DFT results

BaPd₂In₂ in #12 by r2SCAN => barium 5d density of states at the Fermi energy per eV per barium atom 0.45, palladium 4d density of states at the Fermi energy per eV per palladium atom 0.22, indium 5s density of states at the Fermi energy per eV per indium atom 0.074, indium 5p density of states at the Fermi energy per eV per indium atom 0.60
Rb₃GeSe₃ in #12 by r²SCAN+rVV10 => energy spacing of the two uppermost valence bands 0.09 eV
CsZn2AsH2 in Cmcm by r2SCAN => energy spacing of the two uppermost valence bands 0.23 eV
GaCrSbO₆ in #102 by r²SCAN+U => Sb 5s orbital occupancy per atom 0.7, DOS-weighted average of E − E_VBM over occupied Sb 5s states -8.37 eV, Sb 5p orbital occupancy per atom 1.0, DOS-weighted average of E − E_VBM over occupied Sb 5p states -5.01 eV, O 2p orbital occupancy per atom 5.0, DOS-weighted average of E − E_VBM over occupied O 2p states -2.94 eV